Computed values

Calculations on the reactant complex of the gas-phase ligand exchange SiH2(CH3)(N(CH3)2) + BH3 → SiH3N(CH3)2 + BH2CH3 (spin singlet) with ωB97X-D3(BJ) yield a B-C bond distance (bond that forms during the reaction) of 3.30 angstrom and a Mayer bond index of the B-C bond that the reaction creates of 0.00.
With ωB97X-D3(BJ), we obtain for the gas-phase ligand-exchange reaction BBr2CH2CH3 + Zn(C2H5)2 → BBr(CH2CH3)2 + Zn(C2H5)Br a length of the newly formed B–C bond in the first product of 1.56 angstrom, a BO_Mayer(B–C) of the new bond in product 1 of 1.15, a Hirshfeld partial charge on the B atom of the first product of 0.17 e, a new Zn–Br bond length in the second product of 2.24 angstrom, a Mayer's bond order for the new zinc-bromine bond in the second-listed product of 1.04 and a q_Hirshfeld(Zn) in product 2 of 0.48 e.
Calculations on the transition state of the gas-phase ligand exchange Ru(CH2CHCH2)2(cod) + BH3 → RuH(CH2CHCH2)(cod) + BH2CH2CHCH2 (singlet path, step 1 of 2; cod: 1,5-cyclooctadiene) with ωB97X-D3(BJ) yield a B-C bond distance (bond that forms during the reaction) of 1.89 angstrom and a Mayer bond index of the B-C bond that the reaction creates of 0.60.